EuO4Ta (space group P2/c); r2SCAN meta-GGA; square root of the a-axis mean-square displacement of O at 298 K 0.077 Å; b-axis RMS displacement of O at 298 K 0.078 Å; u_rms,∥c(O, 298 K) 0.079 Å